Calculated properties

## Cs2Mo2O7 (P-1)
DFT (r2SCAN) results
total magnetic moment per atom: 0.0 μB per atom

## LiSr4AsTe2Se (P63/mmc)
r2SCAN+rVV10 results
total magnetic moment per atom: 0.0 μB per atom

## Li3FeN2 (Ibam)
DFT (r2SCAN) results
total magnetic moment per atom: 0.0 μB per atom

## Pd3AuS4 (P4_2/m)
DFT (r2SCAN) results
total magnetic moment per atom: 0.0 μB per atom

## monoclinic Ag2CO3
DFT (r2SCAN) results
total magnetic moment per atom: 0.0 μB per atom

## Ga2AlSe2S2 (P-3m1)
r2SCAN+rVV10 results
total magnetic moment per atom: 0.0 μB per atom

## MgAs (Pbca)
DFT (r2SCAN) results
total magnetic moment per atom: 0.0 μB per atom

## NaZn2BeGaSe5 (P2_12_12_1)
DFT (r2SCAN) results
total magnetic moment per atom: 0.0 μB per atom

## Ca2ZrO3 (P63/mmc)
r2SCANh results
total magnetic moment per atom: 0.0 μB per atom

## ZrCl4 (P2_12_12)
r2SCAN+rVV10 results
total magnetic moment per atom: 0.0 μB per atom

## wurtzite GaP (P6_3mc)
DFT (PBEsol) results
total magnetic moment per atom: 0.0 μB per atom

## ZrSi2N4 (P-3m1)
DFT (r2SCAN) results
total magnetic moment per atom: 0.0 μB per atom

## TeO2 (I4_1/a)
r2SCAN+rVV10 results
total magnetic moment per atom: 0.0 μB per atom

## CaSn2Te3 (I4/mmm)
DFT (r2SCAN) results
total magnetic moment per atom: 0.0 μB per atom

## Hf4TaC4N (I4/m)
DFT (r2SCAN) results
total magnetic moment per atom: 0.0 μB per atom

## Ag2UW2O10 (Pnma)
DFT (r2SCAN) results
total magnetic moment per atom: 0.0 μB per atom

## ZrGaAl2 (P4/mmm)
DFT (r2SCAN) results
total magnetic moment per atom: 0.0 μB per atom

## NiPt2 (P6_3/mmc)
DFT (r2SCAN) results
total magnetic moment per atom: 0.0 μB per atom

## MnHf2N4 (P63/mmc)
DFT (r2SCAN) results
remark: the magnetic order is undecided
total magnetic moment per atom: 0.4 μB per atom

## BaNbW2N6 (P6_3/mcm)
DFT (r2SCAN) results
remark: the magnetic order is undecided
total magnetic moment per atom: 0.3 μB per atom

## Hf5TiC6 (P-3m1)
DFT (r2SCAN) results
total magnetic moment per atom: 0.0 μB per atom

## MoS (P63/m)
r2SCAN+D4 results
total magnetic moment per atom: 0.0 μB per atom

## SrCu9Al4 (R-3m)
DFT (r2SCAN) results
total magnetic moment per atom: 0.0 μB per atom

## Hf2CuB3 (P-3m1)
DFT (r2SCAN) results
total magnetic moment per atom: 0.0 μB per atom